Ni3Ti-type ZrPt3: theory against experiment

Lattice constant c
- calculated, DFT (r2SCAN): 9.296 Å
- experiment: 9.229 Å (hexagonal)
- experiment: 9.235 Å (DO24)

Formation energy
- calculated, DFT (r2SCAN): -1.119 eV/atom
- calculated, DFT-PBE: -1.047 eV/atom
- calculated, PET-OMAD-S (machine-learned potential): -1.067 eV/atom
- calculated, r²SCAN+rVV10: -1.118 eV/atom
- calculated, DFT-PBEsol: -1.068 eV/atom
- experiment: -552 kJ/mol, or -1.43 eV/atom (formation enthalpy, 298 K)

Lattice constant a
- calculated, DFT (r2SCAN): 5.688 Å
- experiment: 5.644 Å (hexagonal)